First-principles data

Task: estimate the MACE-MPA-0 (machine-learned potential) result for Ta3Te4 (P63/m).
Answer: second-order elastic constant C44 51.66 GPa, Poisson's ratio νH in the Hill approximation 0.258, polycrystalline longitudinal sound velocity 3.271 km/s, transverse sound velocity vt of the polycrystalline aggregate 1.869 km/s and Debye temperature from elastic constants 209.2 K

Task: estimate the PBE+D3 result for a 2D sheet of TeI.
Answer: E_vac − E_VBM 5.06 eV